RPBE gives cubic Al in Fm$\bar{3}$m a unit-cell edge length a of 4.062 Å. In the lab, it shows a = 4.05 Å (fcc, 298 K, X-ray diffraction).
optB88-vdW//rev-vdW-DF2 gives *SiHCH$_{3}$ → *CH$_{3}$ + *SiH on the Si-terminated (111) facet of CoSi$_{2}$ (remark: the same calculation in rev-vdW-DF2 missed its lab check) an activation barrier relative to the adsorbed reactant of 1.38 eV.
DFT-r2SCAN gives AlN, layered hexagonal, buckling suppressed by constraint, Lu dopant on 8.33% of cation sites (pinned to the wurtzite polymorph's (0001) surface mesh, biaxial in-plane strain of -3%, cation disorder from a single Al$_{44}$Lu$_{4}$N$_{48}$ SQS) (remark: not checked against measurements) an energy difference from the wurtzite film, E − E$_{film}$(wurtzite) of 659.1 meV per formula unit.
DFT-r2SCAN gives an O atom (bonded to 1 In, 1 Ga and 1 Zn; 3.32 Å from the defect) at an O vacancy (charge 0; the missing O was bonded to 3 In and 1 Zn; nearest metals In at 1.9 Å, In at 2.2 Å, Zn at 2.3 Å, In at 2.3 Å and Zn at 3.2 Å) in a-In–Ga–Zn–O with cation ratio In:Ga:Zn = 4:2:3 (remark: not checked against measurements; a learned potential made the glass; it may ionize in a larger cell; with the core hole its sign may differ) an O 1s binding energy shift without final-state effects, relative to the O average in the defect-free film of -0.46 eV and an initial-state contribution to the O 1s binding energy shift, referenced to the same atom with no defect present of -0.11 eV.
r2SCAN+rVV10//rev-vdW-DF2 gives the reaction IrH(PF$_{3}$)* → IrH* + PF$_{3}$* on Si-terminated IrSi(011) (axes b < a < c) (remark: the same calculation in rev-vdW-DF2 missed its lab check; a much lower path may exist; only an estimate, as no saddle converged) an activation barrier relative to the adsorbed reactant of 2.07 eV.
r2SCAN+rVV10//rev-vdW-DF2 gives the reaction CH2C(O)CHC(CH2)O* + O* → CH2C(O)CHC(CH)O* + OH* on Rh(211) (remark: not checked against measurements; the slab's lower magnetic state isn't used) a ΔE$_{r}$ (each adsorbed species calculated separately) of -0.31 eV.
PBE0-D3(BJ) on r2SCAN+rVV10 geometries gives the reaction Si-N + HF → Si-F + H-N of one molecule with one Si-N bond in glassy Hf$_{2}$Si$_{2}$O$_{5}$N$_{2}$ (at one 1.78 Å bond picked for a low transition state and for a low product, with the attacked Si bonded to 3 O and 1 N, and the leaving N to 3 Si at angles of 116° and 120° to the bond) (remark: a learned potential made the glass) a calculated HOMO–LUMO gap at Γ of the initial molecule-free cell of 4.96 eV.
DFT-r2SCAN gives a suspended (100)-oriented film, 0.69 nm in thickness, of tetragonal NbAs in I4$_{1}$md (slab of 4 atomic layers, ordered H adlayer (2.4 atoms/nm²) on the top surface) (remark: a slightly lower magnetic state may exist) an electronic density of states D(E$_{F}$) per atom of the conducting material of 0.620 states/(eV atom).